DFT results

HSE06 on r2SCAN geometries run on a-InGaO (In:Ga = 1:5), Ga atom (bonded to 4 O; to 5 O without the defect; 2.08 Å from the defect) at an O vacancy with one H 3.2 Å away (charge -1; as H on metal; the missing O was bonded to 3 Ga; the metals nearest to the vacant site are Ga at 1.6 Å, In at 1.8 Å, Ga at 2.1 Å, Ga at 3.1 Å and Ga at 3.4 Å) (remark: such values missed their lab check; a learned potential made the glass; metals trap two of the electrons, and in HSE06 such forms are almost never as stable as charge +1) finished: quadrupole coupling C_Q of ⁷¹Ga = -14.6 MHz